First-principles data

crystal; space group; system; functional; remark; energy of formation [eV]
La₃ScO₆; Amm2, No. 38; neutral La vacancy (V_La) (site 2 of 2), 30-atom supercell, referenced to the pure elements; r2SCAN+D3(BJ)-ATM; -; 13.81
ScFe₃; R3̄m, No. 166; neutral Fe vacancy (V_Fe) (site 3 of 3), supercell of 36 atoms, under iron-rich conditions; DFT (r2SCAN); doubtful; 2.07
BaCaZnS₃; Cmcm, No. 63; neutral Ca self-interstitial (Caᵢ), 36-atom supercell, referenced to the pure elements; rMS-RPBEl; doubtful: it includes the strain energy of another functional's geometry; 2.42
SnSi₁₁; P31m, No. 157; neutral H interstitial (Hᵢ), supercell of 36 atoms, under silicon-rich conditions; DFT (r2SCAN); doubtful: it includes the strain energy of another functional's geometry; 1.49